{"compound": "Ga5P2As2Sb", "space_group": "R3m", "system": "at 6 GPa", "method": "r2SCANh", "computed direct gap Eg,dir [eV]": 0.928}